- FePd₂Cu(100) (space group I4/mmm), 9.7 Å film: HISS work function φ 4.60 eV
- Ti₂TaRh₃(110) (space group P4/mmm), 8.2 Å film: r2SCAN meta-GGA work function φ 4.26 eV
- CaSn₄Se₆(010) (space group Cmm2), 8.8 Å film: r2SCAN meta-GGA work function φ 5.15 eV
- MgLaPd₂Zn(100) (space group I-4m2), 6.0 Å film: r2SCAN+SOC (remark: doubtful) work function φ 3.66 eV
- La₂PtSi₂(010) (space group C2/m), 4.3 Å film: TM work function φ 2.43 eV
- Mn₃Pt(111) (space group Pm-3m), 6.2 Å film: r2SCAN meta-GGA (remark: doubtful) work function φ 4.67 eV
- Rh₆Al₂B(111) (space group Fm-3m), 4.5 Å film: r2SCAN meta-GGA work function φ 4.92 eV
- ZrTiNbN₃(010) (space group C2/c), 9.3 Å film: r2SCAN meta-GGA work function φ 2.89 eV
- MoGeSi (space group P4/nmm), (100) surface, 8.5 Å film: r2SCAN+SOC work function φ 4.75 eV
- YPtAg₂(100) (space group I4/mmm), 6.0 Å film: r2SCAN+SOC work function φ 4.03 eV
- TaMnCo₂(110) (space group Fm-3m), 8.3 Å film: HISS (remark: doubtful: the result may owe much to the strain of another method's geometry) work function φ 4.94 eV
- Mg₃Ga, film, in (111) orientation,, about 12 Å thick, with In for the outermost Ga: GGA-PBEsol work function φ 3.79 eV